{"compound": "triclinic Ga3ZnON3", "space_group": "P1", "method": "HSE06", "formation energy [eV atom⁻¹]": -0.8}
{"compound": "orthorhombic NiSrAs2", "space_group": "Cmcm", "method": "r²SCAN", "formation energy [eV atom⁻¹]": -0.8}
{"compound": "cubic CuLi2Sb", "space_group": "F-43m", "method": "PBEsol", "formation energy [eV atom⁻¹]": -0.4}
{"compound": "rhombohedral Sc2AsS", "space_group": "R-3m", "method": "r²SCAN", "formation energy [eV atom⁻¹]": -1.9}
{"compound": "orthorhombic Bi2SeS2", "space_group": "Pnma", "method": "HSE06+D3", "formation energy [eV atom⁻¹]": -0.4}
{"compound": "CaMnB2O5", "space_group": "P21/c", "method": "r²SCAN+U", "formation energy [eV atom⁻¹]": -2.8}
{"compound": "orthorhombic Ti4Bi4SrO15", "method": "HSE06", "formation energy [eV atom⁻¹]": -2.4}
{"compound": "PdTe2", "space_group": "P-3m1", "method": "optB86b-vdW", "formation energy [eV atom⁻¹]": -0.3, "experiment": "formation enthalpy -75.75 kJ/mol, or -0.2617 eV/atom (298.15 K, solution calorimetry)"}
{"compound": "trigonal Ni2SrF6", "space_group": "P-31m", "method": "r²SCAN", "formation energy [eV atom⁻¹]": -2.9}
{"compound": "anti-Ruddlesden–Popper Bi2Ca4O", "method": "HSE06", "formation energy [eV atom⁻¹]": -1.6}
{"compound": "Ba2Cd3Sn", "space_group": "Fmmm", "method": "r²SCAN", "formation energy [eV atom⁻¹]": -0.5}
{"compound": "monoclinic MoZnO4", "method": "r²SCAN", "formation energy [eV atom⁻¹]": -2.0, "experiment": "MoZnO4 (P-1): formation enthalpy -1139.7 kJ/mol"}
{"compound": "rhombohedral Sn5Te6", "space_group": "R-3m", "method": "HSE06+D3", "formation energy [eV atom⁻¹]": -0.3}
{"compound": "CaNiCrO(PO4)2", "space_group": "Pnma", "method": "r²SCAN+U", "formation energy [eV atom⁻¹]": -2.5}
{"compound": "rhombohedral ordered Sr0.75Ca0.25Si2", "space_group": "R32", "method": "r²SCAN", "formation energy [eV atom⁻¹]": -0.4}
{"compound": "tetragonal RuTa", "method": "r²SCAN", "formation energy [eV atom⁻¹]": -0.4}